{"formula": "SnSSe", "sg": "P21/m", "case": "two-dimensional structure, 2 monolayers", "xc": "PBE+D3(BJ)", "cleavage energy [J/m²]": 0.3}